According to transition-state theory on HSE06//r²SCAN+rVV10 with r²SCAN+rVV10's prefactor, a single Ru adatom on bare GaAs(110) (remark: the same calculation in r2SCAN+rVV10 missed its lab check on barriers; it lies within the top layers, so is no ordinary adatom; functionals disagree on its spin) has a k_hop per path along the easiest direction (T = 25 °C) of 0.0040 s⁻¹, a k_hop per path along the easiest direction (T = 100 °C) of 3.7 s⁻¹, a k_hop per path along the easiest direction (T = 250 °C) of 9000 s⁻¹ and a k_hop per path along the easiest direction (T = 400 °C) of 680000 s⁻¹.
At the transition-state theory on RPBE with r²SCAN+rVV10's prefactor level, an individual W atom on the (111) surface of Ir (remark: the same calculation in r2SCAN+rVV10 missed its lab check on barriers) shows a k_hop per path along the easiest direction (T = 25 °C) of 30 s⁻¹, a k_hop per path along the easiest direction (T = 100 °C) of 4800 s⁻¹, a k_hop per path along the easiest direction (T = 250 °C) of 1.6e+06 s⁻¹ and a k_hop per path along the easiest direction (T = 400 °C) of 4e+07 s⁻¹.
According to transition-state theory on r²SCAN+rVV10, a single Ge adatom on bare Ge(100), with buckled dimers (p(2×2)) (remark: this method missed its lab check on barriers; a lower route may have been missed; the prefactor is assumed, and may be tenfold off) has a k_hop per path along the easiest direction (T = 25 °C) of 5200 s⁻¹, a k_hop per path along the easiest direction (T = 100 °C) of 430000 s⁻¹, a k_hop per path along the easiest direction (T = 250 °C) of 7.3e+07 s⁻¹ and a k_hop per path along the easiest direction (T = 400 °C) of 1.3e+09 s⁻¹.
According to transition-state theory on r²SCAN+rVV10, a single W adatom on Mo(110) with Ni in a quarter of its top layer (remark: not checked against measurements; the added element's arrangement is assumed) has a k_hop per path along the easiest direction (T = 25 °C) of 9.5e-11 s⁻¹, a k_hop per path along the easiest direction (T = 100 °C) of 3.1e-06 s⁻¹, a k_hop per path along the easiest direction (T = 250 °C) of 0.42 s⁻¹ and a k_hop per path along the easiest direction (T = 400 °C) of 300 s⁻¹.
According to transition-state theory on r²SCAN+rVV10 with PBEsol's prefactor, a single Ni adatom on one layer of pseudomorphic Ni on Ru(0001) (remark: not checked against measurements; it's partly embedded in the top layer; the added element's arrangement is assumed) has a k_hop per path along the easiest direction (T = 25 °C) of 3.4e+07 s⁻¹, a k_hop per path along the easiest direction (T = 100 °C) of 3.8e+08 s⁻¹, a k_hop per path along the easiest direction (T = 250 °C) of 6.1e+09 s⁻¹ and a k_hop per path along the easiest direction (T = 400 °C) of 2.8e+10 s⁻¹.
According to transition-state theory on RPBE with PBEsol's prefactor, a single Cu adatom on one layer of pseudomorphic Ni on Cu(100) (remark: not checked against measurements; the added element's arrangement is assumed) has a k_hop per path along the easiest direction (T = 25 °C) of 590 s⁻¹, a k_hop per path along the easiest direction (T = 100 °C) of 56000 s⁻¹, a k_hop per path along the easiest direction (T = 250 °C) of 9.9e+06 s⁻¹ and a k_hop per path along the easiest direction (T = 400 °C) of 1.8e+08 s⁻¹.
According to transition-state theory on PBEsol with r²SCAN+rVV10's prefactor, a single Fe adatom on Ag(111) (remark: the same calculation in r2SCAN+rVV10 missed its lab check on barriers) has a k_hop per path along the easiest direction (T = 25 °C) of 8.8e+10 s⁻¹.
At the transition-state theory on RPBE level, a single Ru adatom on Co(0001) with Ni in a quarter of its top layer (remark: not checked against measurements; the added element's arrangement is assumed) shows a k_hop per path along the easiest direction (T = 25 °C) of 1.6e+08 s⁻¹, a k_hop per path along the easiest direction (T = 100 °C) of 1e+09 s⁻¹, a k_hop per path along the easiest direction (T = 250 °C) of 8.8e+09 s⁻¹ and a k_hop per path along the easiest direction (T = 400 °C) of 2.9e+10 s⁻¹.